Simulation summary

| crystal | space group | functional | signed inversion gap at the r2SCAN level (positive if normal, negative if inverted) [eV] |
|---|---|---|---|
| HfIn$_4$C$_4$ | P-3m1 | r2SCAN with spin-orbit coupling | -0.08 |
| CdZnTe2 | I-42d | r2SCAN with spin-orbit coupling | 1.23 |
| Sc$_2$GeTe | R-3m | r2SCAN with spin-orbit coupling | 0.22 |
| ordered InSb$_{0.125}$As$_{0.875}$ | F-43m | r2SCAN with spin-orbit coupling | -0.17 |
| Sc4GeTe4 | C2/m | r2SCAN with spin-orbit coupling | 0.28 |
| tetradymite-type Sb$_2$Te$_2$Se | - | r2SCAN with spin-orbit coupling | -0.02 |
| BC8 Si | - | r2SCAN with spin-orbit coupling | -0.51 |
| Sc$_2$CO | R-3m | r2SCAN with spin-orbit coupling | 0.47 |